Computed values

## fcc Cu(110) under a thin melt-quenched Al2O3 layer, layer of 51 atoms per nm², mean of 2 samples, 108 Å² surface cell
DFT-r2SCAN results
remark: a learned potential made the layer
average Cu-Al bonding distance, added atoms to substrate atoms: 2.73 Å
average Cu-O bonding distance, added atoms to substrate atoms: 2.08 Å